Formula; Symmetry; System; Theory; Remark; Result
VAsBr; -; 2D sheet, +1% in-plane biaxial strain; GGA-PBEsol; -; "average DOS within approximately ±0.2 eV of the Fermi level 0.839 states/eV per atom; spin polarisation near the Fermi level -31.51 %; largest single-site spin moment (m_max) 0.448 μB; ΔE vs. the undeformed cell 1.666 meV per atom; mean normal membrane stress (tension positive) 0.909 N/m"
HfReS2Se2; P-6m2, hexagonal; at the lattice parameters of MoReS2Se2; r²SCAN; -; average DOS within approximately ±0.2 eV of the Fermi level 0.620 states/eV per atom
Cu3Al; Pmmn; -; rSCAN; -; average DOS within approximately ±0.2 eV of the Fermi level 0.308 states/eV per atom
ZrVS4; P-6m2, hexagonal; -0.5% equibiaxial strain in (0001); LDA; -; "average DOS within approximately ±0.2 eV of the Fermi level 0.477 states/eV per atom; spin polarisation near the Fermi level -38.91 %; largest single-site spin moment (m_max) 0.474 μB"
Pt4Ge3Si3; P-6m2, hexagonal; [11-20] axis strained uniaxially by +3%; GGA-PBEsol; -; average DOS within approximately ±0.2 eV of the Fermi level 0.350 states/eV per atom
WMo; Cmme, orthorhombic; -; GGA-PBEsol; -; "average DOS within approximately ±0.2 eV of the Fermi level 0.550 states/eV per atom; mean Fermi speed 7.362 10⁵ m/s"
Ir2Co5Ni; C2/m, monoclinic; -; GGA-PBE; -; "average DOS within approximately ±0.2 eV of the Fermi level 1.211 states/eV per atom; spin polarisation near the Fermi level -36.17 %; largest single-site spin moment (m_max) 1.788 μB"
Au3Cu3Sn2; P-6m2, hexagonal; +2% equibiaxial strain in (0001); GGA-PBE; -; "average DOS within approximately ±0.2 eV of the Fermi level 0.288 states/eV per atom; mean in-plane normal stress in the tension-positive convention 1.246 GPa"
Ti2MoN3; Immm; at 8 GPa; LAK; -; average DOS within approximately ±0.2 eV of the Fermi level 0.396 states/eV per atom
beta1-PdZn; -; [001] axis strained uniaxially by +1.6%; GGA-PBE; -; "average DOS within approximately ±0.2 eV of the Fermi level 0.216 states/eV per atom; mean Fermi speed 11.66 10⁵ m/s"
TiAl3N4; P-43m, cubic; -; GGA-PBEsol; -; "average DOS within approximately ±0.2 eV of the Fermi level 0.464 states/eV per atom; largest single-site spin moment (m_max) 0.146 μB"
TiNb2MoN4; P3m1, trigonal; -1% equibiaxial strain in (11-20); optB88-vdW; -; average DOS within approximately ±0.2 eV of the Fermi level 0.416 states/eV per atom
BiSb3Se2Te4; Imm2, orthorhombic; -; GGA-PBEsol; -; average DOS within approximately ±0.2 eV of the Fermi level 0.598 states/eV per atom
Na2AgBiSb2; P-4m2, tetragonal; -; GGA-PBEsol; doubtful; average DOS within approximately ±0.2 eV of the Fermi level 0.060 states/eV per atom
NbWB2; Amm2, orthorhombic; -; LDA; -; "average DOS within approximately ±0.2 eV of the Fermi level 0.364 states/eV per atom; mean Fermi speed 6.014 10⁵ m/s"
Ni4AgCuSn2; R-3m, rhombohedral; -; GGA-PBE; -; average DOS within approximately ±0.2 eV of the Fermi level 0.521 states/eV per atom